Calculated properties

compound & case & theory & mean length of its O-Ti bonds to the surface (before the kick) [Å] & Bader charge of the kicked O (before the kick) [e] & mean Bader charge of the Ti bonded to it (before the kick) [e] \\
\hline
initially adsorbate-free TiN(100) slab with O added at an areal density of 11.2 nm⁻² & recoil ejection of O from the surface, 0.71 nm² slab at 0 K, outermost O launched along the outward normal, 2 bonds to substrate Ti & r2SCAN & 1.83 & -1.09 & 2.10 \\